CuCl···SiH<sub>2</sub>Cl<sub>2</sub> precursor complex on the gas-phase oxidative-addition pathway to CuH(SiHCl<sub>2</sub>)Cl, spin-zero state by ωB97X-D3(BJ) → Si-H distance (bond that the reaction breaks) 1.47 Å, Si-H Mayer bond order (bond that the reaction breaks) 0.95, Cu-Si distance (bond that the reaction forms) 2.86 Å, Cu-Si Mayer bond order (bond that the reaction forms) 0.11, Cu-H distance (bond that the reaction forms) 3.01 Å, Cu-H Mayer bond order (bond that the reaction forms) 0.00
intermediate minimum on the potential energy surface for the gas-phase oxidative addition Ru(CH<sub>2</sub>CHCH<sub>2</sub>)<sub>2</sub> + SiH<sub>2</sub>Cl<sub>2</sub> → RuH(CH<sub>2</sub>CHCH<sub>2</sub>)<sub>2</sub>(SiHCl<sub>2</sub>), S = 0, new bonds formed and old bonds not yet broken by ωB97X-D3(BJ) → Si-H distance (bond that the reaction breaks) 1.87 Å, Si-H Mayer bond order (bond that the reaction breaks) 0.32, Ru-Si distance (bond that the reaction forms) 2.27 Å, Ru-Si Mayer bond order (bond that the reaction forms) 0.90, Ru-H distance (bond that the reaction forms) 1.64 Å, Ru-H Mayer bond order (bond that the reaction forms) 0.61
gaseous SiH2(NMe2)2⁺, doublet, cation of: bis(dimethylamino)silane by ωB97X-D3(BJ) → Si-H distance (center to ligand) 1.471 Å, Si-N distance (center to ligand) 1.744 Å, H-Si-H angle 118 degrees, H-Si-N angle 110 degrees, N-Si-N angle 98 degrees
bimolecular gas-phase exchange SiCl<sub>4</sub> + BH<sub>3</sub> → SiHCl<sub>3</sub> + BH<sub>2</sub>Cl by ωB97X-D3(BJ) → Si-H distance (new bond in the first product) 1.47 Å, Si-H Mayer bond order (new bond in the first product) 0.94, Hirshfeld charge on the Si in the first product 0.35 e
the gas-phase oxidative addition Ru(PhEt) + SiH2Cl2 → RuH(SiHCl2)(PhEt), PhEt: ethylbenzene by ωB97X-D3(BJ) → Si-H distance (broken bond, in the product) 2.22 Å, Si-H Mayer bond order (broken bond, in the product) 0.17, Ru-Si distance (new bond in the product) 2.22 Å, Ru-Si Mayer bond order (new bond in the product) 0.98, Ru-H distance (new bond in the product) 1.61 Å, Ru-H Mayer bond order (new bond in the product) 0.76
transition state in the aqueous oxidation of the Si-H bond of Si(SiH3)(SnH3)(OH)-H (a cluster model of SiGeSn) by H2O2, 3 further explicit waters, etchant at 1 mol/L, one-step oxidation; at this point: Si-O forms, H-O forms, Si-H breaks, O-O breaks and 3 H transfers by B3LYP-D4/C-PCM → Si-H distance (bond to the leaving group) 1.621 Å, magnitude of the imaginary frequency 898 cm-1, Si-O distance (forming bond) 2.917 Å, angle between the forming bond and the bond to the leaving group 10 degrees
the second transition state in the aqueous oxidation of the Si-H bond of Si(AsH2)(SiH3)(OH)-H (a cluster model of silicon with arsenic) by H2O2, 3 further explicit waters, etchant at 1 mol/L, multistep oxidation; at this point: H-O forms, Si-H breaks, O-O breaks and H transfer by B3LYP-D4/C-PCM → Si-H distance (bond to the leaving group) 1.601 Å, magnitude of the imaginary frequency 574 cm-1
gas-phase reaction RuO4 + SiH(OSiH3)3 → RuH(O)3(OSi(OSiH3)3), second reactant: a molecular model of a hydride; surface modeled: silica by ωB97X-D3(BJ) (remark: a species has a lower, rearranged form) → Si-H distance (broken bond, in the product) 2.64 Å, Si-H Mayer bond order (broken bond, in the product) 0.00, Ru-H distance (new bond in the product) 1.58 Å, Ru-H Mayer bond order (new bond in the product) 0.83, Si-O distance (new bond in the product) 1.63 Å, Si-O Mayer bond order (new bond in the product) 1.15
second transition state in the aqueous cleavage of the Si-H bond of Si(GeH3)(OH)2-H (a cluster model of SiGe) by OH⁻, 3 further explicit waters, etchant at 1 mol/L, associative path; at this point: Si-H breaks and H transfer by B3LYP-D4/C-PCM → Si-H distance (bond to the leaving group) 2.273 Å, magnitude of the imaginary frequency 338 cm-1
Pt(CH<sub>3</sub>)<sub>2</sub> + SiH<sub>2</sub>Cl<sub>2</sub> → PtH(SiHCl<sub>2</sub>)(CH<sub>3</sub>)<sub>2</sub> (gas phase, oxidative addition) by ωB97X-D3(BJ) (remark: a species has a lower, rearranged form; the bond is only partly broken in the product) → Si-H distance (broken bond, in the product) 1.66 Å, Si-H Mayer bond order (broken bond, in the product) 0.55, Pt-Si distance (new bond in the product) 2.28 Å, Pt-Si Mayer bond order (new bond in the product) 0.75, Pt-H distance (new bond in the product) 1.74 Å, Pt-H Mayer bond order (new bond in the product) 0.38
second transition state in the aqueous cleavage of the Si-H bond of Si(OSiH3)3-H (a cluster model of silicon's native oxide) by HF2⁻ with NH4⁺, 3 further explicit waters, etchant at 1 mol/L, its parts already together, associative path; at this point: Si-F forms, Si-H breaks and H transfer by B3LYP-D4/C-PCM → Si-H distance (bond to the leaving group) 1.872 Å, magnitude of the imaginary frequency 375 cm-1
transition state for the gas-phase protolysis reaction SiHCl<sub>3</sub> + HI → SiCl<sub>3</sub>I + H<sub>2</sub>, on the S = 0 spin surface by ωB97X-D3(BJ) → Si-H distance (breaking bond) 1.67 Å, Si-H Mayer bond order (breaking bond) 0.44, H-I distance (breaking bond) 2.01 Å, H-I Mayer bond order (breaking bond) 0.30, Si-I distance (forming bond) 2.82 Å, Si-I Mayer bond order (forming bond) 0.66